- LiTcO4·3H2O (No. 186): r2SCAN+rVV10 cell volume per atom 9 Å3/atom